Calculated properties

Compound & System & Theory & Remark & Result \\
\hline
V_O near the a-Al$_2$O$_3$/a-In$_3$GaZn$_2$O$_8$ interface & 2-coordinated site (all Al) in amorphous Al$_2$O$_3$, 2.1 Å away from interface 2 & DFT-HSE06 & one site in one model; one charge is only metastable; this method missed its lab check; includes rebonding & vertical charge transition level above the VBM of amorphous In$_3$GaZn$_2$O$_8$ (charge 0 → +1) 0.90 eV; E$_{rel}$ (q: 0 → +1, after the vertical transition) 1.52 eV; mass-weighted displacement ΔQ between charge states +1 and 0 3.5 amu^½ Å \\
V_O near the a-HfO$_2$/a-In$_3$GaZn$_2$O$_8$ interface & 0.4 Å from interface 1 in a-HfO$_2$, coordinated by 2 Hf, 1 In and 1 Zn & DFT-HSE06 & one site in one model; a metastable level; this method missed its lab check; includes rebonding & vertical charge transition level above the VBM of amorphous In$_3$GaZn$_2$O$_8$ (charge +1 → 0) 2.64 eV; E$_{rel}$ (q: +1 → 0, after the vertical transition) 0.96 eV; vertical charge transition level above the VBM of amorphous In$_3$GaZn$_2$O$_8$ (charge 0 → +1) 0.58 eV; E$_{rel}$ (q: 0 → +1, after the vertical transition) 1.10 eV; mass-weighted displacement ΔQ between charge states +1 and 0 9.0 amu^½ Å \\